Simulation summary

HISS predicts that Zr6CO2 (P-31m) (on the lattice of Ti6CO2) has a density of states N(E) averaged over approximately EF ± 0.2 eV of 0.549 states/eV per atom. vdW-DF-C09 predicts that MoIrAu (P21/m) has a density of states N(E) averaged over approximately EF ± 0.2 eV of 0.649 states/eV per atom. rVV10 gives C22H12N2O2S (P-1) (at 1.5 GPa) (remark: doubtful) a harmonic mean of the directional hole effective masses of 5.505 m_e. DFT-HSE06 gives cubic Au4PdY (F-43m) a density of states N(E) averaged over approximately EF ± 0.2 eV of 0.482 states/eV per atom. rev-vdW-DF2 gives trigonal Mo3WSe3Te5 (P3m1) (under biaxial strain of -3% in the (0001) plane) a lattice parameter a of 3.344 angstrom, a unit cell dimension c of 27.80 angstrom, a density of 8.308 g/cm3, a mean nearest-neighbour (NN) spacing of 2.625 angstrom, a shortest bond length from W to its first coordination sphere of 2.710 angstrom and a maximum first-shell W–neighbour separation r_max of 2.712 angstrom. DFT-r2SCAN gives orthorhombic TlRb2As (Amm2) (at the lattice parameters of Cs2TlAs) a θD^el of 107.5 K. r2SCAN+D3(BJ) predicts that trigonal PtTiSe2Te2 (P3m1) (under uniaxial strain of +3% in the [1-100] direction) has a volume per atom of 24.6 A^3/atom. WC predicts that hexagonal close-packed Ni has a net magnetization of 0.60 μB per atom. Experimentally, Ni (fcc, Fm-3m) has a saturation moment per atom of 0.606 μB (0 K). PET-MAD-S 1.6 (machine-learned potential) predicts that trigonal Ga2Ag3 (P-3m1) has a lowest zone-centre optic mode frequency (negative when imaginary) of 49.19 cm^-1. r2SCAN+D3(BJ) gives cubic AuMgSb (F-43m) (under biaxial strain of +2% in the (001) plane) a density of states N(E) averaged over approximately EF ± 0.2 eV of 0.131 states/eV per atom. optB88-vdW predicts that tetragonal MoSrSe4 (I41/amd) has a CBM effective mass of 0.46 m_e. DFT-HSE06 predicts that CaMgSn2Al (I-4m2) (on the lattice of CaMgGa2Al) has a density of states N(E) averaged over approximately EF ± 0.2 eV of 0.325 states/eV per atom. B3LYP predicts that orthorhombic ZnHg2MgTe4 (Pmm2) (under uniaxial strain of -2% in the [001] direction) has a calculated energy gap of 1.43 eV. Tersoff (force field) gives tetragonal Ge (P43212) (biaxially strained by +1% in the (001) plane, cell otherwise fixed) an energy difference ΔE with respect to the unstrained lattice of 1.691 meV per atom and a mean in-plane stress (negative in compression) of 1.225 GPa. RPA@PBEsol predicts that cubic Li3Ge (Fm-3m) (remark: doubtful: it includes the strain energy of another functional's geometry) has a formation enthalpy of -0.33 eV/atom. DFT-HSE06 gives BaCaY4O8 (F-43m) a Poisson's ratio νH in the Hill approximation of 0.337, a polycrystalline P-wave velocity of 6.035 km s⁻¹, a polycrystalline shear wave velocity of 2.994 km s⁻¹ and a θD^el of 391.9 K. PET-OMAD-S (machine-learned potential) gives tetragonal Pd5Ti2Zr (P4/mmm) a volume per atom of 15.7 A^3/atom. DFT-r2SCAN gives TiNi2Pt (P4/mmm) a Fermi-surface average of vF of 2.617 10⁵ m/s. DFT (LDA) predicts that tetragonal NiFe2W (P4/mmm) has a net magnetization of 0.00 μB per atom. vdW-DF-cx+U gives CaTiSeO6 (P-31m) a density of states N(E) averaged over approximately EF ± 0.4 eV of 0.488 states/eV per atom, a degree of spin polarisation around EF of -34.94 % and a largest atomic spin magnetic moment of 0.174 Bohr magnetons. rVV10 gives C6H4ClNO (P21) (+2% biaxial strain in the (100) plane, other dimensions held) (remark: doubtful) a CBM effective mass of 2.84 m_e. DFT-HSE06 gives H4PbPCl3 (R3) a calculated energy gap of 2.68 eV. rVV10 predicts that triclinic C28H26Pb2 (P-1) has a shear modulus (VRH average) of 5.57 GPa, a VRH Young's modulus of 14.49 GPa and a Poisson's ratio νH in the Hill approximation of 0.300. DFT-PBEsol gives tetragonal La2SmO4Cl (P4/mmm) a formation enthalpy of -3.20 eV/atom.